Calculated properties

compound & case & theory & remark & result \\
\hline
NH$_{2}$/NH-terminated β-Si$_{3}$N$_{4}$(0001) (6.0 NH$_{2}$ nm⁻², 6.0 NH nm⁻²) & band of the rock of CH3 bonded to C (mixed with the rock of CH3 bonded to N; C-C stretch of CH3 bonded to C; the highest in wavenumber of 3 such; 2 modes per cell) at the reacting site after the step N-H* + Hf(NEtMe)4 → N-Hf(NEtMe)3* + HNEtMe, simulation cell of 1.5 nm² & r2SCAN+rVV10 & not checked against measurements; the product may have lower forms & per-cell infrared absorption intensity for light polarized normal to the surface 0.8 km/mol \\
AlHMe2 adsorbed on TiN(111), with a full layer of NH in the places of the next N & coverage 1.08 per nm², reacted: split into AlC2H6 (on N) and H (on N), 1 Al-H bond opened & r2SCAN+rVV10 & not checked against measurements; an idealized termination; counts from the monomer, though the vapour can be largely dimers; other products may be lower & ΔE$_{ads}$, reactive, from the gas phase (exothermic < 0) -1.47 eV \\
perovskite LaAlO3 & (001) film at -2% biaxial strain, space group I4/mcm & r2SCAN+rVV10 & not checked against measurements & average bond length at the La sites 2.627 Å; shortest nearest-neighbour bond length at La sites 2.540 Å; CN_eff(La) 11.3; max. La displacement from ideal site 0.00 Å; average bond length at the Al sites 1.881 Å; shortest nearest-neighbour bond length at Al sites 1.863 Å \\
Ge–Si bond cleavage in GeF$_{3}$-SiH$_{3}$ (a cluster model of SiGe) by OH⁻ in aqueous solution & explicit solvation by 3 further H2O, 1 mol dm⁻³ etchant, by an associative mechanism & ωB97M-V/SMD//B3LYP-D4 & this method missed its lab check & reactant complex (RC) electronic energy relative to infinitely separated reactants -19.3 kJ mol⁻¹; adduct-intermediate electronic energy measured from the reactants at infinite separation -146.5 kJ mol⁻¹; electronic energy of the second transition state relative to the separated reactants (Ge-O forms, Ge-Si breaks and H transfer) 16.7 kJ/mol; electronic energy of the post-reaction complex with respect to the separated reactants -161.8 kJ mol⁻¹ \\